Computed values

compound	theory	remark	hole injection barrier [eV]
Cd3Rh on amorphous Al2O3	r2SCAN with HSE06 band edges	a learned potential made the glass; doubtful	4.56
Nb3Sb on amorphous ZrO2	r2SCAN with HSE06 band edges	a learned potential made the glass; doubtful	3.877
Ta3Mg on amorphous ZrO2	r2SCAN with HSE06 band edges	a learned potential made the glass; doubtful	4.354
amorphous alumina with a crystalline Ti₃Nb overlayer	r2SCAN with HSE06 band edges	a learned potential made the glass; doubtful	4.601